monoclinic Lu₂Y₂O₃S₃ in Pm, No. 6 by DFT-PBEsol => mean distance from Y to its nearest neighbour 2.238 Å, mean distance from Lu to its nearest neighbour 2.229 Å